Q: What does DD-PBE0 on HSE06 geometries give for the V_{Si} defect in zincblende SiGe (an ordered alloy, charge -3, spin 1/2, about C2v symmetry, nucleus: Si with 4 Ge at 2.40 Å, 6.23 Å from the atom with the most spin, mean of 4 alike) (remark: the isotropic part lacks core polarization)?
A: The isotropic hyperfine interaction with the ²⁹Si nucleus is -7.26 MHz and the anisotropic HF interaction constant b for ²⁹Si (defined by A∥ = a + 2b) is -0.97 MHz.

Task: estimate the r²SCAN on HSE06 geometries result for an Au_{Si}-F_{i} pair in Si (charge +1, spin 1/2, about Cs symmetry, nucleus: Si with 3 Si at 2.33 to 2.36 Å and 1 Au at 2.44 Å, 4.18 Å from the atom with the most spin, mean of 2 alike) (remark: rough, as it's sensitive to the k-mesh; the isotropic part lacks core polarization).
Answer: isotropic hyperfine interaction with the ²⁹Si nucleus -26.5 MHz and anisotropic HF interaction constant b for ²⁹Si (defined by A∥ = a + 2b) -9.27 MHz

Q: What does r²SCAN on HSE06 geometries give for O on C's site next to a vacancy of Si in 3C-SiC (F-43m) (3C polytype, charge -1, spin 1/2, about Cs symmetry, nucleus: Si with 4 C at 1.83 to 1.91 Å, 1.83 Å from the atom with the most spin, mean of 2 alike) (remark: the isotropic part lacks core polarization)?
A: The isotropic hyperfine interaction with the ²⁹Si nucleus is 29.4 MHz and the anisotropic HF interaction constant b for ²⁹Si (defined by A∥ = a + 2b) is 0.90 MHz.

Task: estimate the PBEsol on HSE06 geometries result for a Si_{Al}-H_{i} pair in corundum (Al2O3) (charge -1, spin 1/2, about C3 symmetry, nucleus: Si with 1 H at 1.41 Å and 3 O at 1.80 Å, part of the defect and with the most spin) (remark: the isotropic part lacks core polarization).
Answer: isotropic hyperfine interaction with the ²⁹Si nucleus -2015 MHz and anisotropic HF interaction constant b for ²⁹Si (defined by A∥ = a + 2b) -47.7 MHz